Computed values

Compound; Symmetry; Case; Method; Remark; Result
orthorhombic Al2In3PAs4(100) slab; Imm2, #44; 4.1 Å film; GGA-PBEsol; -; surface energy per unit area 0.56 J/m²
orthorhombic Cu2ScLuO2SeS; Imm2, #44; -; GGA-PBEsol; -; conduction-band effective mass 0.27 m_0
monoclinic Al2Zn4Sc3; C2/m, #12; -; DFT-LDA; doubtful: it includes the strain energy of another functional's geometry; heat of formation -0.42 eV atom⁻¹
Bi6O8ICl; I4/mmm; -; r2SCAN meta-GGA; -; volume per atom 18.6 Å³ per atom